HISS predicts that a threefold-coordinated C adatom atop a second-layer C, bonded to three Si and carrying a dangling bond, near the SiO2/4H-SiC interface on the polar faces (0.5 Å into the amorphous SiO2 from interface 1, the Si face, (0001), of 4H-SiC against SiO2, total charge 0, reaction: among the atoms of C• + H2O, a step that breaks Si-C and O-H and forms C-H) (remark: one path at one site in one model; the start is hardly a minimum; not checked against measurements) has an energy of the initial state relative to the neutral dangling bond alone and H2O in the gas of 0.10 eV.